We ran r2SCAN on a Zn atom (bonded to 4 O; to 5 O without the defect; 2.26 Å from the defect) at an O vacancy holding one H (charge +1; as H on metal; the missing O was bonded to 2 Ga and 1 Zn; nearest metals Ga at 1.9 Å, Ga at 1.9 Å, Zn at 2.3 Å, Zn at 3.6 Å and Zn at 3.7 Å) in In-Ga-Zn oxide (amorphous, 1:4:1 metal atomic ratio) (remark: not checked against measurements; a learned potential made the glass; without the cell's charged background, about 0.2 eV higher per unit of positive charge; with the core hole its sign may differ) and found that its initial-state ΔBE(Zn 1s) vs. the Zn mean in the defect-free film is 0.13 eV and its initial-state chemical shift of the Zn 1s XPS binding energy from the same atom's defect-free value is 0.67 eV.